Simulation summary

PBE predicts that cubic AcTe in Pm-3m has a density of 8.73 g/cm³, an energy above competing phases of 99 meV/atom, a cohesive energy of 4.44 eV/atom and a states at Fermi level of 0.81 per eV per atom.

r2SCAN predicts that hexagonal GdPt3 in P63/mmc has a density of 17.52 g/cm³, an energy above competing phases of 21 meV/atom, a cohesive energy of 6.24 eV/atom and a states at Fermi level of 0.85 per eV per atom.

r2SCAN gives monoclinic NaYGa2Br6 in P21/c a density of 3.92 g/cm³, an energy above competing phases of 77 meV/atom and a cohesive energy of 3.32 eV/atom.

r2SCAN+rVV10 predicts that orthorhombic CaThPt3 in Cmmm has a density of 13.34 g/cm³, an energy above competing phases of 22 meV/atom, a cohesive energy of 6.53 eV/atom and a states at Fermi level of 0.31 per eV per atom.

Experiment gives Bi2Se3 (R-3m) a cohesive energy of 2.62 eV per atom (heats of formation). Experiment gives Bi2Se3 (tetradymite, R-3m) a density of 7.51 g/cm³. r2SCAN+rVV10 gives orthorhombic dibismuth triselenide in Pnma a density of 7.65 g/cm³, an energy above competing phases of 11 meV/atom and a cohesive energy of 3.07 eV/atom.

r2SCAN gives tetragonal Th3In5Po2 in I4/mmm a density of 9.57 g/cm³, a cohesive energy of 4.07 eV/atom and a states at Fermi level of 0.371 per eV per atom.

r2SCAN+rVV10 predicts that orthorhombic Li2BaI4 in Pnma has a density of 4.63 g/cm³, an energy above competing phases of 20 meV/atom and a cohesive energy of 3.27 eV/atom.

vdW-DF3-opt2 predicts that Y2PI2 in P-3m1 has a density of 5.10 g/cm³, an energy above competing phases of -97 meV/atom and a states at Fermi level of 0.29 per eV per atom.